[rev-vdW-DF2] the reaction BH3* → BH2* + H* on Rh(211) precovered with 1.7 acac per nm², 1.78 nm² cell, acac: acetylacetonate (remark: not checked against measurements; an adsorbed state may be short-lived): Δ_rE for separately adsorbed species = -0.40 eV
[optB88-vdW//rev-vdW-DF2] the reaction CH3OH* → CH3* + OH* on Mo(321) precovered with 6.3 Br per nm², 1.11 nm² cell (remark: not checked against measurements): Δ_rE for separately adsorbed species = -1.40 eV
[r2SCAN+rVV10] Si(100) 2×1 with both atoms of every dimer bearing one F, etch step (*Si)2(*SiF)GeF + F(g) → (*Si)(*SiF)GeF2 + *Si• (F• breaking the Ge-Si back bond, from the Ge side; Ge in place of the reacting Si atom), 1.18 nm² supercell (remark: not checked against measurements; its electronic state is in doubt): energy of reaction, separated reactants to product = -2.95 eV
[rev-vdW-DF2] SiHF2(ads) → SiF2(ads) + H(ads) on the Ir(100) surface (remark: not checked against measurements): Δ_rE for separately adsorbed species = -1.27 eV
[HSE06-D3(BJ)//r2SCAN+rVV10 with a CCSD(T) cluster correction] non-crystalline SiO2 bearing 4.1 surface OH groups per nm², reaction O-H* + O-P(NMe2)2* → (O)2P(NMe2)* + HNMe2 (later ligand exchange; following O-H* + P(NMe2)3 → O-P(NMe2)2* + HNMe2; the grafted P is bonded to one O of the surface), cell area 1.45 nm² (remark: not checked against measurements; one patch of a glass that a learned potential made): energy of the separated products relative to the initial state = 0.43 eV, reaction energy to the adsorbed products, before desorption = -0.45 eV, desorption energy of the gas-phase product = 0.88 eV